monoclinic V2Sn3S10 (space group No. 12), two-dimensional crystal, 1L nanosheet | HSE03 (remark: doubtful: the cells may be in different spin or electronic states, so their differences needn't come from the stated change) | electron affinity 6.39 eV
cubic TiCo4Cu (space group No. 216), Pt_Cu center, on 1 of 4 sublattice sites | OFR2 (remark: doubtful: it includes the strain energy of another functional's geometry) | substitutional energy -1.11 eV
hexagonal FeGe (space group P6/mmm) | GGA-PBEsol | average DOS within approximately ±0.4 eV of the Fermi level 0.861 states/eV per atom | electron spin polarization in an energy window around EF -55.14 % | largest local spin magnetic moment μ_spin 1.328 μB [experiment: ordered moment = 1.67 μB (hexagonal, for Fe, 4.2 K)]
triclinic Al2SnIBr5 (space group No. 1) | Hartree-Fock (remark: doubtful: the step to a band edge, which was taken from another method's bands, may not hold here) | theoretical band gap 8.65 eV
InGa6N7 (space group R3), neutral N vacancy (site 3 of 3), 28-atom cell | r²SCAN | mean radial displacement of the defect's first coordination shell (positive outward) -0.030 Å | max. displacement of host atoms 0.077 Å
trigonal CdZn2S2Te (11-20) surface (space group No. 156), 8.1-Å-thick slab | WC (remark: doubtful: it includes the strain energy of another functional's geometry) | surface energy per unit area 0.38 J m⁻²
triclinic Y6CoBr10 (001) surface (space group No. 2), 8.4-Å-thick slab | HISS | magnetization M 0.06 μ_B/atom
triclinic Ag2Cr2O7 (silver(I) dichromate) (space group No. 2), Pb_Ag center (5-fold site), on 1 of 8 sublattice sites | WC (remark: doubtful: it includes the strain energy of another functional's geometry) | substitutional energy -1.64 eV
trigonal PdFeTe2 (11-20) surface (space group No. 164), 8.0-Å-thick slab | r²SCAN+rVV10 | workfunction 4.89 eV
cubic WAl12 (space group No. 204), Zn_Al center, on 1 of 24 sublattice sites | r²SCAN | substitutional energy 0.39 eV
NbW4Mo (space group C2/m), (100) surface, 7.8 Å film | SG4 | average DOS within approximately ±0.2 eV of the Fermi level 0.833 states/eV per atom
orthorhombic Cd2HgZnTe4 (space group No. 38) | r²SCAN | unit cell dimension a 4.572 Å | b-axis length 9.122 Å | c lattice constant 12.88 Å
tetragonal MgC2 (magnesium acetylide) (space group No. 136) | GW (G0W0 from r²SCAN) | theoretical minimum direct energy gap 4.921 eV
HfZrAsP (space group P-3m1), Y substituting for Hf, 1 in 8 | r²SCAN+SOC (remark: doubtful: it includes the strain energy of another functional's geometry) | substitutional energy -0.51 eV
C15 NbCo2 (space group Fd-3m) | DFT-LDA | average DOS within approximately ±0.4 eV of the Fermi level 1.550 states/eV per atom
orthorhombic CsAlSe2 (space group No. 40) | DFT-LDA | theoretical largest energy gap near the Fermi level 2.567 eV | theoretical energy of the lowest unoccupied state relative to the highest occupied state 2.567 eV
monoclinic Ba2SiSSe3 (space group No. 11), P_Se center (site 1 of 2), doped with 16.7% phosphorus | r²SCAN | theoretical largest energy gap near the Fermi level 1.924 eV | theoretical energy of the lowest unoccupied state relative to the highest occupied state 0.431 eV
orthorhombic lanthanum yttrium oxide (100) surface, 9.1-Å-thick slab | HISS (remark: doubtful: it includes the strain energy of another functional's geometry) | surface energy per unit area 1.15 J m⁻²
Mg6AuZn (space group I4/mmm), (100) surface, 4.6 Å film | vdW-DF-C09 | theoretical band gap 0.00 eV
tetragonal FeZrAs2 (space group No. 129), As_i^0 center, 32-atom supercell, referenced to the pure elements | HSE (remark: doubtful: it includes the strain energy of another functional's geometry) | formation energy E_f 4.47 eV
trigonal Li2BaCaP2 (11-20) surface (space group No. 164), 8.8-Å-thick slab | GGA-PBEsol | theoretical band gap 1.08 eV
tetragonal Au4In2SnSb (100) surface (space group No. 139), 11.2-Å-thick slab | HSE (remark: doubtful) | average DOS within approximately ±0.2 eV of the Fermi level 0.388 states/eV per atom
trigonal BaMoSbO6 (space group No. 149) | r²SCAN | unit cell dimension a 5.373 Å | c lattice constant 5.632 Å | calculated density 5.319 g/cc | mean nearest-neighbor separation 2.052 Å | minimum interatomic distance 1.958 Å
Ba2UMnS5O (space group I4mm) | r²SCANh (remark: doubtful) | theoretical band gap 1.26 eV
Cr3Fe (space group R-3m) | MACE-MPA-0 (machine-learned potential) | atomic volume 11.7 Å³ per atom
orthorhombic Ti3MoSi4 (space group No. 36), B_i^0 center, 32 atoms/cell | GGA-PBEsol | average DOS within approximately ±0.4 eV of the Fermi level 0.562 states/eV per atom
tetragonal Ag5ZnIn (space group No. 123), Mg_In center, on 1 of 4 sublattice sites | r²SCAN | substitutional energy -0.31 eV
monoclinic Ca2Co3O8 (space group No. 12) | BEEF-vdW | average DOS within approximately ±0.4 eV of the Fermi level 0.464 states/eV per atom | electron spin polarization in an energy window around EF -70.68 % | largest local spin magnetic moment μ_spin 0.705 μB
tetragonal Mg3RhAg2 (110) surface (space group No. 123), 11.2-Å-thick slab | WC | average DOS within approximately ±0.2 eV of the Fermi level 0.373 states/eV per atom
orthorhombic Rb2KOCl (100) surface (space group No. 63), 8.2-Å-thick slab | AM05 (remark: doubtful: it includes the strain energy of another functional's geometry) | surface energy per unit area 0.32 J m⁻²
trigonal Co5Pd (10-10) surface (space group No. 164), 8.8-Å-thick slab | MEAM (force field) | surface energy per unit area 2.06 J m⁻²
IrSn2 (space group Fm-3m), (311) surface, 5.7 Å film | HSEsol | theoretical band gap 0.00 eV [experiment: bulk IrSn2 (Fm-3m): band gap = 0 eV (a metal, no gap)]